crystal  space group  case  functional  remark  result  experiment
ordered InSe0.5S0.5  R3m, #160  sheet, 4L  PBE+D3(BJ)  -  theoretical smallest direct gap 0.790 eV  -
rhombohedral Sb  R-3m, #166  -  DFT-LDA  doubtful  density of states within about 0.4 eV of the Fermi level 0.208 states/eV per atom  -
CeTe3  Cmcm, #63  sheet, 1 monolayer  PBE+D3(BJ)  -  spin polarisation near the Fermi level 82.46 %; largest spin moment on one atom 0.670 μB  -
Hg2GeO4  Fddd, #70  sheet, 2L  rVV10  -  electron affinity 4.7 eV  -
TaWMo2Si8  Cmm2, #35  (010) face, 11.8 Å thick layer  revPBE  -  work function 4.3 eV  -
GeSiCSn  P6_3mc, #186  -  MS2  -  density of states within about 0.4 eV of the Fermi level 0.051 states/eV per atom  -
Pb2TeS  P4/mmm  -  DFT (PBE)  -  elastic Debye temperature 193.7 K  -
brucite (MgH2O2)  -  sheet, 1 monolayer  MACE-MPA-0+D3(BJ) (machine-learned potential)  -  formation energy -1.9 eV per atom  -
AlB2-type MgB2  P6/mmm, #191  Ga-on-Mg substitution, on 1 of 8 sublattice sites  r2SCAN meta-GGA  -  density of states within about 0.4 eV of the Fermi level 0.200 states/eV per atom  -
ordered Ga0.5Al0.5N  Cm, #8  (010) face, 7.9 Å thick layer  DFT (PBEsol)  -  ionization potential 5.8 eV  -
rock-salt MgS  Fm-3m  neutral S interstitial, 32-atom cell, Mg-rich  PBE+D3  doubtful: it includes the strain energy of another functional's geometry  formation energy 5.9 eV  -
NaNdS2  R-3m, #166  -  HSE06 hybrid DFT  -  net magnetic moment 0.8 μB per atom  -
MoFe2B4  Immm, #71  Re-on-Mo substitution, on 1 of 5 sublattice sites  DFT (PBEsol)  -  substitution energy 1.2 eV  -
Pt2Si3  P6_3/mmc, #194  (0001) face, 12.1 Å thick layer  DFT (PBEsol)  -  density of states within about 0.2 eV of the Fermi level 0.296 states/eV per atom  -
SiC  P6_3/mmc, #194  (10-10) face, 7.4 Å thick layer  DFT-LDA  -  density of states within about 0.2 eV of the Fermi level 0.429 states/eV per atom  -
ilmenite-type CdSnO3  -  -  vdW-DF-cx  doubtful: it includes the strain energy of another functional's geometry  formation energy -1.5 eV per atom  -
Hf4ZnSi  I422, #97  (100) face, 9.9 Å thick layer  DFT (PBE)  -  surface energy 2.2 J/m²  -
SrLiSn  P6_3/mmc, #194  In-on-Sn substitution, with 25% indium  vdW-DF2  -  density of states within about 0.4 eV of the Fermi level 0.391 states/eV per atom  -
AlB2-type HfB2  P6/mmm, #191  (11-20) face, 7.8 Å thick layer  DFT (PBEsol)  -  work function 4.3 eV  HfB2 (P6/mmm): work function 3.85 eV
AlInO3  R3c, #161  neutral vacant Al site, vs. pure elements, 40 atoms/cell  DFT (PBE)  -  formation energy 11.7 eV  -
Sn2GeTe4Se2  -  sheet  DFT-LDA  -  work function 5.5 eV  -
gamma-Nb4N3  I4/mmm, #139  (100) face, 4.4 Å thick layer  DFT (PBEsol)  -  work function 3.3 eV  -
Hg2ZnTe2S  Cm  -  DFT (PBE)  -  formation energy -0.3 eV per atom  -
TiTa3Mo4  Cmm2, #35  Hf-on-Mo substitution (site 4 of 4), with 12.5% hafnium  DFT (PBEsol)  -  lattice constant a 3.199 Å; lattice constant b 4.635 Å; lattice constant c 17.83 Å; mean distance from the doped site to its 14 nearest neighbours 2.997 Å; change in volume per atom 1.948 %  -